DFT results

## Fe2CrCSn (space group P4/mmm, tetragonal), -1.5% uniaxial strain parallel to [001]
mBEEF results
magnetic moment: 1.2 μB per atom

## Fe6SnGe (space group P4/mmm, tetragonal), lattice fixed to that of Fe6GaGe
DFT-HSE06 results
remark: doubtful: it relaxed to a cell whose proportions differ from the given one's by over 8%
magnetic moment: 2.1 μB per atom

## PdNi5 (space group P-6m2, hexagonal)
OFR2 results
magnetic moment: 0.6 μB per atom

## LiRuF6 (space group P312, trigonal)
DFT-r2SCAN results
magnetic moment: 0.4 μB per atom

## SrMn2C2 (space group I4/mmm, tetragonal)
WC results
magnetic moment: 0.7 μB per atom

## KSmSe2 (space group R-3m)
DFT-r2SCAN results
magnetic moment: 1.2 μB per atom

## FePtCu2 (space group P4mm)
r²SCAN+rVV10 results
magnetic moment: 0.8 μB per atom

## AgMn2InTe4 (space group I-42m, tetragonal)
PBEsol+U results
magnetic moment: 0.0 μB per atom

## CoPt2Pd2 (space group I4mm)
DFT-PBEsol results
magnetic moment: 0.6 μB per atom

## L21 MnPd2In, P = 5 GPa
TPSS results
magnetic moment: 1.1 μB per atom

## NaMoTl2F6 (space group Fm-3m, cubic), +2% (111) biaxial strain
DD-r²SCANH results
magnetic moment: 0.3 μB per atom

## Fe3GaSi2 (space group P6/mmm, hexagonal), +0.8% (0001) biaxial strain
DFT-r2SCAN results
magnetic moment: 0.0 μB per atom